Simulation summary

Compound & Symmetry & System & Method & Remark & Result \\
\hline
PbSi3C2Ge2 & P3m1, no. 156 & - & GFN1-xTB (tight binding) & - & cell volume per atom 17 Å³/atom \\
HfIr2NiSi4 & Pm, no. 6 & +0.8% (010) biaxial strain & PBE & - & theoretical bandgap energy 0.0 eV \\
Cr4MnIn & P63mc, no. 186 & - & PBE & - & total magnetic moment per atom 0.2 Bohr magnetons per atom \\
tetragonal SnP & - & - & PBEsol & - & N(E) within ~0.2 eV of EF 0.248 states/eV per atom; average vF 13.66 10⁵ m/s \\
ScNi6AsP3 & P-6m2, no. 187 & uniaxially strained by -1.2% along [0001] & PBE & - & mean lateral strain ε_lat 0.382 % \\
CoAgCu3 & I4mm, no. 107 & - & PBEsol & - & cell volume per atom 12 Å³/atom \\
SiHfCN & P4/mmm, no. 123 & - & MACE-MPA-0 (machine-learned potential) & - & elastic modulus C44 86.58 GPa; Hill-averaged Poisson ratio 0.286; longitudinal sound velocity vl (polycrystalline) 6.531 km/s; transverse sound velocity vt of the polycrystalline aggregate 3.574 km/s; Debye temperature (elastic) 533.5 K \\
rock-salt InN & Fm-3m, no. 225 & - & PBE+D4 & doubtful: it includes the strain energy of another functional's geometry & energy relative to wurtzite 166.4 meV/atom \\